Computed values

[PBE0-D3(BJ)//ωB97X-D3(BJ)] electron-induced heterolytic cleavage of gas-phase NiI into the Ni cation and the I anion (remark: not checked against measurements): thermochemical threshold energy at 0 K = 7.71 eV
[r²SCAN-D4//ωB97X-D3(BJ)] gas-phase dissociative electron attachment e⁻ + MoCpH(CO) → MoCpH⁻ + CO (remark: not checked against measurements): thermochemical threshold energy at 0 K = 1.08 eV
[B2GP-PLYP-D3(BJ)//ωB97X-D3(BJ)] dissociative electron attachment to gas-phase Al(SiH3)Cl yielding Al(SiH3)⁻ + Cl (remark: not checked against measurements): thermochemical threshold energy at 0 K = 3.18 eV
[CCSD(T)//ωB97X-D3(BJ)] dissociative electron attachment to gas-phase TaOF yielding TaF⁻ + O (remark: not checked against measurements): thermochemical threshold energy at 0 K = 7.26 eV
[B2GP-PLYP-D3(BJ)//ωB97X-D3(BJ)] Br-atom loss on electron ionization of gaseous AsO2Br (products: AsO2⁺ + Br + 2 e⁻) (remark: not checked against measurements): thermochemical threshold energy at 0 K = 12.81 eV
[PBE0-D3(BJ)//ωB97X-D3(BJ)] gas-phase ion-pair formation e⁻ + CHCl=CHCl → CHCl⁺ + CHCl⁻ + e⁻, parent molecule: (Z)-1,2-dichloroethylene (remark: not checked against measurements): thermochemical threshold energy at 0 K = 14.50 eV
[ωB97M-V//ωB97X-D3(BJ)] gas-phase ion-pair formation e⁻ + WF5(OiPr) → WF4(OiPr)⁺ + F⁻ + e⁻ (remark: not checked against measurements): thermochemical threshold energy at 0 K = 9.20 eV
[ωB97M-V//ωB97X-D3(BJ)] gas-phase dissociative ionization e⁻ + MoCp(CO) → MoCp⁺ + CO + 2 e⁻ (remark: not checked against measurements; a ground state's spin is unsure): thermochemical threshold energy at 0 K = 7.79 eV
[ωB97M-V//ωB97X-D3(BJ)] gas-phase dissociative electron attachment e⁻ + Hf(NH2)3(NMe2) → Hf(NH2)2(NMe2) + NH2⁻ (remark: not checked against measurements): thermochemical threshold energy at 0 K = 3.95 eV
[ωB97M-V//ωB97X-D3(BJ)] gas-phase dissociative ionization e⁻ + AlMe2(nBu) → AlMe(nBu)⁺ + CH3 + 2 e⁻ (remark: not checked against measurements): thermochemical threshold energy at 0 K = 9.14 eV
[PBE0-D3(BJ)//ωB97X-D3(BJ)] gas-phase dissociative ionization e⁻ + ZnH(OEt) → Zn(OEt) + H⁺ + 2 e⁻ (remark: not checked against measurements): thermochemical threshold energy at 0 K = 16.94 eV
[PBE0-D3(BJ)//ωB97X-D3(BJ)] dissociative electron attachment to gas-phase PH2(NCO) producing PH2⁻ and NCO (remark: not checked against measurements): thermochemical threshold energy at 0 K = 2.41 eV
[r²SCAN-D4//ωB97X-D3(BJ)] H⁺ fragment ion production via e⁻ + TaH2F3 → TaHF3 + H⁺ + 2e⁻ in the gas phase (remark: not checked against measurements): thermochemical threshold energy at 0 K = 16.44 eV
[r²SCAN-D4//ωB97X-D3(BJ)] dissociative electron attachment to gas-phase TeOF yielding TeF⁻ + O (remark: not checked against measurements): thermochemical threshold energy at 0 K = 2.08 eV
[ωB97M-V//ωB97X-D3(BJ)] the gas-phase dissociative ionization e⁻ + ZnCl(iPr-amd) → ZnCl + iPr-amd⁺ (rearranged) + 2 e⁻, iPr-amd: N,N'-diisopropylacetamidinato (remark: not checked against measurements): thermochemical threshold energy at 0 K = 9.31 eV
[CCSD(T)//ωB97X-D3(BJ)] Br⁺ fragment ion production via e⁻ + GeBrI2 → GeI2 + Br⁺ + 2e⁻ in the gas phase (remark: not checked against measurements): thermochemical threshold energy at 0 K = 13.28 eV
[r²SCAN-D4//ωB97X-D3(BJ)] gas-phase NH2⁺ formation via e⁻ + H2NCH2CH2NH2 → NH2CH2CH2 + NH2⁺ + 2e⁻, parent molecule: ethylenediamine: thermochemical threshold energy at 0 K = 14.38 eV
[B2GP-PLYP-D3(BJ)//ωB97X-D3(BJ)] e + AlH2(CF3) → CF3 + AlH2+ + 2e (dissociative ionization, gas phase) (remark: not checked against measurements): thermochemical threshold energy at 0 K = 10.39 eV
[r²SCAN-D4//ωB97X-D3(BJ)] the gas-phase dissociative electron attachment e⁻ + Sb(vinyl)3 → Sb(vinyl)2 + C2H3⁻ (remark: not checked against measurements): thermochemical threshold energy at 0 K = 1.94 eV
[PBE0-D3(BJ)//ωB97X-D3(BJ)] gas-phase dissociative ionization e⁻ + Sn(tBu) → Sn⁺ + tBu + 2 e⁻ (remark: not checked against measurements): thermochemical threshold energy at 0 K = 8.83 eV
[r²SCAN-D4//ωB97X-D3(BJ)] gas-phase dissociative ionization e⁻ + Ni(EtCp)(OH) → Ni(EtCp)⁺ + OH + 2 e⁻ (remark: not checked against measurements; a ground state's spin is unsure): thermochemical threshold energy at 0 K = 10.74 eV
[CCSD(T)//ωB97X-D3(BJ)] F-atom loss on electron ionization of gaseous IF3 (products: IF2⁺ + F + 2 e⁻) (remark: not checked against measurements): thermochemical threshold energy at 0 K = 12.84 eV
[ωB97M-V//ωB97X-D3(BJ)] gas-phase dissociative electron attachment e⁻ + AlCl(OtBu) → Al(OtBu) + Cl⁻ (remark: not checked against measurements): thermochemical threshold energy at 0 K = -0.75 eV
[ωB97M-V//ωB97X-D3(BJ)] gas-phase dissociative ionization e⁻ + GaBr3(OMe2) → GaBr2(OMe2) + Br⁺ + 2 e⁻ (remark: not checked against measurements): thermochemical threshold energy at 0 K = 15.40 eV
[PBE0-D3(BJ)//ωB97X-D3(BJ)] gas-phase dissociative electron attachment e⁻ + TiEtCl3 → TiCl3 + C2H5⁻ (remark: not checked against measurements): thermochemical threshold energy at 0 K = 2.42 eV
[PBE0-D3(BJ)//ωB97X-D3(BJ)] the gas-phase dissociative ionization e⁻ + ZrCl2(NH2) → ZrCl2⁺ + NH2 + 2 e⁻ (remark: not checked against measurements): thermochemical threshold energy at 0 K = 11.67 eV
[ωB97M-V//ωB97X-D3(BJ)] gas-phase DEA reaction TaHCl + e⁻ → TaCl + H⁻ (remark: not checked against measurements; includes a large, rough spin-orbit shift; a ground state's spin is unsure): thermochemical threshold energy at 0 K = 2.01 eV
[ωB97M-V//ωB97X-D3(BJ)] dissociative attachment of an electron to an isolated ZnCl(OAc) molecule to give atomic chlorine and the rearranged anion Zn(OAc)⁻ (remark: not checked against measurements): thermochemical threshold energy at 0 K = 2.65 eV
[PBE0-D3(BJ)//ωB97X-D3(BJ)] gas-phase DEA reaction ZrCl2(NH2)2 + e⁻ → ZrCl(NH2)2 + Cl⁻ (remark: not checked against measurements): thermochemical threshold energy at 0 K = 1.52 eV
[r²SCAN-D4//ωB97X-D3(BJ)] gas-phase dissociative ionization e⁻ + WF5(OtBu) → WF4(OtBu)⁺ (as loosely held pieces) + F + 2 e⁻ (remark: not checked against measurements): thermochemical threshold energy at 0 K = 12.09 eV
[CCSD(T)//ωB97X-D3(BJ)] the gas-phase dissociative electron attachment e⁻ + Al(CF3)2 → Al(CF3) + CF3⁻ (remark: not checked against measurements): thermochemical threshold energy at 0 K = -0.21 eV
[r²SCAN-D4//ωB97X-D3(BJ)] gas-phase dissociative ionization e⁻ + NiCl2(OMe2) → NiCl(OMe2) + Cl⁺ + 2 e⁻ (remark: not checked against measurements; the double hybrid and the other functionals disagree): thermochemical threshold energy at 0 K = 16.64 eV